YPt2Zn9(110) surface in I41/amd; r2SCAN; surface energy σ: 1.14 J/m^2
BaNi2Cu3(110) surface in Cmcm, no spin; RPBE; surface energy σ: 0.63 J/m^2
YPd2Si2(114) surface in I4/mmm; r2SCAN+rVV10; surface energy σ: 1.76 J/m^2
HgCd2O3(10-11) surface in R-3m; r2SCAN; surface energy σ: 0.74 J/m^2
Sc2GeN(21-30) surface in P63/mmc; r2SCAN+rVV10; surface energy σ: 1.73 J/m^2
NdNi2Sn2(101) surface in P4/nmm, no spin; r2SCAN; surface energy σ: 1.27 J/m^2
Pb24O23Te(011) surface in Amm2; r2SCAN+rVV10; surface energy σ: 0.35 J/m^2
Sr8GaAl11O24Se2 in P-4, (111) surface; r2SCAN (remark: may be polar); surface energy σ: 1.33 J/m^2
CaCo2Ge2(105) surface in I4/mmm; r2SCAN; surface energy σ: 1.25 J/m^2
Fe2WO6(201) surface in P42/mnm; r2SCAN+U+rVV10; surface energy σ: 1.26 J/m^2
CdI2(211) surface in I-42d; r2SCAN+rVV10 (remark: perhaps lowered by a distortion); surface energy σ: 0.29 J/m^2
Sr2BiV3O11(101) surface in P-1; r2SCAN+U; surface energy σ: 0.46 J/m^2
BaC2O2N4·3H2O in Pnma, (100) surface; r2SCAN+rVV10 (remark: perhaps lowered by a distortion); surface energy σ: 0.24 J/m^2
YTi2Ir2(101) surface in I4/mmm; r2SCAN; surface energy σ: 1.87 J/m^2
Mn2Co21B6(110) surface in Fm-3m; r2SCAN; surface energy σ: 2.55 J/m^2
SrIr2B2 in Fddd, (110) surface; r2SCAN; surface energy σ: 1.48 J/m^2
NaAg15Al16Se8S24(110) surface in P1; r2SCAN; surface energy σ: 0.57 J/m^2
Ba24Sr11CaO36(001) surface in Pmm2; r2SCAN; surface energy σ: 0.46 J/m^2
Y4As3(211) surface in I-43d; r2SCAN+D4; surface energy σ: 1.17 J/m^2
K3TiS3(11-1) surface in C2/m; r2SCAN; surface energy σ: 0.26 J/m^2
VNi15Ge4(112) surface in P4/mmm, no spin; r2SCAN; surface energy σ: 2.24 J/m^2
UCo2Si2 in I4/mmm, (105) surface; r2SCAN; surface energy σ: 1.99 J/m^2
Na2PdS2(021) surface in Cmc21; r2SCAN; surface energy σ: 0.44 J/m^2
TlAgTe2 in P4/nmm, (103) surface; r2SCAN; surface energy σ: 0.23 J/m^2
Ba2CaPd3O6(111) surface in Fmmm; r2SCAN; surface energy σ: 0.95 J/m^2
Y2Cu17(21-31) surface in R-3m; r2SCAN; surface energy σ: 1.59 J/m^2
SmCrGeO5(201) surface in Pbam; r2SCAN+U; surface energy σ: 1.48 J/m^2
Lu5Si3C(11-22) surface in P63/mcm; r2SCAN; surface energy σ: 1.35 J/m^2
KLi3Al4Se6(021) surface in C2/m; r2SCAN+rVV10; surface energy σ: 0.53 J/m^2
MgGa2SnAs4 in I-42m, (103) surface; r2SCAN+rVV10; surface energy σ: 0.82 J/m^2
cubic perovskite SrTaO3 in Pm-3m, (210) surface; r2SCAN+rVV10; surface energy σ: 1.37 J/m^2
Ba2TiS4 in Pnma, (010) surface; r2SCAN+rVV10; surface energy σ: 0.48 J/m^2